First-principles data

Compound & Space group & Case & Theory & Remark & Result & expt. \\
\hline
cubic SnBaO3 & - & (100) face, atoms: as cut & HSE06, as a correction to r²SCAN+rVV10 & from the mean of two faces 2.7 eV apart & ionisation energy calculated with HSE06 5.37 eV; EA (HSE06) 2.73 eV & SnBaO3 (Pm-3m): ionisation energy = 7.01 eV, electron affinity = 3.91 eV \\
orthorhombic PbSrO3 & - & (100) face & HSE06, as a correction to r²SCAN+rVV10 & about 1.3 eV less on a face of like energy & ionisation energy calculated with HSE06 7.18 eV; electron affinity χ of the lowest-energy surface calculated with HSE06 5.75 eV & - \\
Ta3TeI3Br4 & P3m1 & (0001) surface & HSE06, as a correction to r²SCAN+rVV10 & from the mean of two unlike faces & ionisation energy calculated with HSE06 5.35 eV; EA (HSE06) 3.93 eV & - \\
Cu2ZnGeTe2S2 & C2 & (100) surface & HSE06, as a correction to r²SCAN+rVV10 & about 0.5 eV more on a face of like energy & ionisation energy calculated with HSE06 5.01 eV; electron affinity χ of the lowest-energy surface calculated with HSE06 3.94 eV & - \\
Pb2MgTeO6 & Fm-3m & (100) surface & HSE06, as a correction to r²SCAN & the crystal distorts in a learned potential & ionisation energy calculated with HSE06 6.81 eV; EA (HSE06) 2.58 eV & - \\
ferberite (WFeO4) & - & (010) face & HSE06, as a correction to r²SCAN+rVV10 & - & ionisation energy calculated with HSE06 5.37 eV; electron affinity χ of the lowest-energy surface calculated with HSE06 3.36 eV & - \\
Al4SrO7 & C2/c, No. 15 & (111) face & HSE06, as a correction to r²SCAN+rVV10 & about 1.5 eV more on a face of like energy & ionisation energy calculated with HSE06 6.91 eV; electron affinity χ of the lowest-energy surface calculated with HSE06 1.32 eV & - \\
Bi3SbO7 & P-1, No. 2 & (100) face, against: water & HSE06, as a correction to r²SCAN+rVV10 & from the mean of two faces 1.4 eV apart & ionisation energy calculated with HSE06 6.00 eV; EA (HSE06) 2.42 eV & - \\
NbRhO4 & I4_1md, No. 109 & (100) face & HSE06, as a correction to r²SCAN+rVV10 & - & ionisation energy calculated with HSE06 7.25 eV; EA (HSE06) 4.74 eV & - \\
TbH2Br & R-3m & (0001) surface & HSE06, as a correction to r²SCAN+rVV10 & 4f levels left out & ionisation energy calculated with HSE06 5.62 eV; EA (HSE06) 3.23 eV & - \\
Aurivillius-phase Ta2Bi2SrO9 & Cmc2_1, No. 36 & (100) face & HSE06, as a correction to r²SCAN+rVV10 & - & ionisation energy calculated with HSE06 8.59 eV; EA (HSE06) 4.81 eV & Ta2Bi2SrO9 (Cmc21): electron affinity = 3.4 eV (film, XPS) \\
Nb2TiZnO8 & C2/c, No. 15 & (010) face, against: Si & HSE06, as a correction to r²SCAN+rVV10 & - & ionisation energy calculated with HSE06 8.20 eV; EA (HSE06) 3.70 eV & - \\
MoK2F5 & C2/c, No. 15 & (100) face & HSE06, as a correction to r²SCAN+rVV10 & - & ionisation energy calculated with HSE06 4.08 eV; electron affinity χ of the lowest-energy surface calculated with HSE06 0.09 eV & - \\
GaHg2CuS4 & I-42m, No. 121 & (001) face & HSE06, as a correction to r²SCAN+rVV10 & about 0.6 eV more on a face of like energy & ionisation energy calculated with HSE06 5.47 eV; electron affinity χ of the lowest-energy surface calculated with HSE06 4.41 eV & - \\
ZnSiF6 & R-3, No. 148 & (01-12) face, against: GaN & HSE06, as a correction to r²SCAN+rVV10 & - & ionisation energy calculated with HSE06 11.84 eV; EA (HSE06) 3.22 eV & - \\
Pb2WO5 & C2/m & (20-1) surface, against: InP & HSE06, as a correction to r²SCAN+U & - & ionisation energy calculated with HSE06 6.90 eV; EA (HSE06) 2.91 eV & - \\